Calculations on V4C3Si in P63/mmc with DFT (PBEsol) yield a minimum optical phonon frequency ω_min at the Γ point (imaginary modes negative) of 76.63 1/cm.
Calculations on MgGe2ZnO4 in #156 with SevenNet-0 (machine-learned potential) yield a minimum optical phonon frequency ω_min at the Γ point (imaginary modes negative) of -86.80 1/cm.
Calculations on chalcopyrite zinc germanium arsenide (-3% uniaxial strain along [001]) with DFT (r2SCAN) yield a minimum optical phonon frequency ω_min at the Γ point (imaginary modes negative) of 73.27 1/cm.
Calculations on CrNbTe2O10 in #75 with CHGNet 0.3.0 (machine-learned potential) yield a minimum optical phonon frequency ω_min at the Γ point (imaginary modes negative) of -106.5 1/cm.